DFT results

Y on Hf's site next to interstitial H in HfZrO4 (space group Pc) (polar orthorhombic phase, Hf and Zr in alternate (001) planes, charge +1, spin 1/2, about C1 symmetry, nucleus: Zr with 7 O at 2.06 to 2.24 Å, 2.16 Å from the atom with the most spin) was studied in DD-PBE0 on HSE06 geometries (remark: the isotropic part is numerically unsure by about 3 MHz; the isotropic part lacks core polarization), where its isotropic ⁹¹Zr HFCC equals 11.2 MHz.

A nearest-neighbor N_O–C_O pair in m-zirconia (charge +2, spin 1/2, on the O site with 3 Zr at a mean 2.09 Å and the O site with 3 Zr at a mean 2.09 Å, about C1 symmetry, nucleus: Zr with 5 O at 2.06 to 2.18 Å, 1 N at 2.28 Å and 1 C at 2.29 Å, 2.29 Å from the atom with the most spin) was studied in HSE06 (remark: hardly checked against measurements for such a metal; much of the isotropic part may be the PAW potential's error; the isotropic part is numerically unsure by about 3 MHz; the orbital term is left out, and may be large; the isotropic part lacks core polarization), where its isotropic ⁹¹Zr HFCC equals 26.4 MHz.